{"compound": "InGaZnO₄ in a low-density amorphous state at 5.24 g/cm³", "system": "In atom (neighbours O at 2.11, 2.15, 2.16, 2.19, 2.27 and 2.35 Å; nearest metal In at 3.14 Å; 4.57 Å from the defect) at an O vacancy holding one H (charge 0; as H on metal; the missing O was bonded to 2 In and 2 Zn; nearest metals Zn at 1.8 Å, Zn at 2.0 Å, Ga at 3.3 Å, In at 3.3 Å and In at 3.4 Å)", "method": "LAK on r2SCAN geometries", "remark": "a learned potential made the glass; it may ionize in a larger cell; this form is never the stable one in HSE06", "s-projected atomic spin population (PAW sphere) [electrons]": 0.004, "p-electron spin moment of the atom within its PAW sphere [electrons]": 0.000, "local d spin magnetization in the PAW sphere [electrons]": 0.000}